crystal & functional & remark & barrier to pass through the sheet from its deepest site [eV] \\
\hline
one Hf atom on free-standing monolayer GaSe with one Se vacancy in the upper face & HSE06+rVV10 on r2SCAN+rVV10 geometries & not checked against measurements; the highest hop lies on one face, not in the crossing; assumes that the spin changes freely; leaving the opening costs more; a lower state that displaces an atom of the sheet isn't counted & 2.56 \\
one Re atom on suspended single-layer 1T-TiS2 with a closest-spaced pair of V_S, one per face & r2SCAN+rVV10 & not checked against measurements; the empty opening is metastable; assumes that the spin changes freely; a lower state that displaces an atom of the sheet isn't counted & 1.41 \\